Within scalar-relativistic r2SCAN, the sulfur–cadmium neutral-atom pair in isolation (lowest-energy electronic solution found, head-on encounter, energy as E$_{CM}$) (remark: not checked against measurements) is found to have a distance of closest approach (at 1 eV) of 1.827 Å, a distance of closest approach (at 3 eV) of 1.720 Å, a distance of closest approach (at 10 eV) of 1.531 Å, a distance of closest approach (at 30 eV) of 1.299 Å, a distance of closest approach (at 100 eV) of 1.023 Å and a distance of closest approach (at 300 eV) of 0.798 Å.
Within r2SCAN+rVV10, tetragonal (P42/nmc) Hf0.5Zr0.5O2 with Ge on 6.25% of the cation sites (stress-free, one quasi-random Hf15Zr15Ge2O64 cell) (remark: not checked against measurements) is found to have a theoretical band gap (counting any defect levels) of 4.77 eV.
Within r2SCAN-D4//ωB97X-D3(BJ), the gas-phase dissociation SnCl3(SMe) → SnCl2(SMe) + Cl (remark: not checked against measurements) is found to have a bond dissociation energy at 0 K of 3.47 eV.
Within one-shot HSE06 on r2SCAN+rVV10 orbitals and geometries, an unsupported MgO(110) film (NaCl structure, Fm-3m, 5 cation layers) (zero adsorbate coverage) (remark: not checked against measurements; the k-mesh can miss a band edge) is found to have an electron affinity (from the bulk band edge, mean of both faces) of 0.32 eV.